| compound | case | theory | remark | lowest-energy charge state over the entire Si0.75Ge0.25 bandgap [e] |
|---|---|---|---|---|
| an O vacancy near the interface of SiO2 on Si0.75Ge0.25(110) strained to Si | 0.3 Å into the amorphous SiO2 from interface 1 | HISS | one site in one model; shallow levels aren't counted | 0.00 |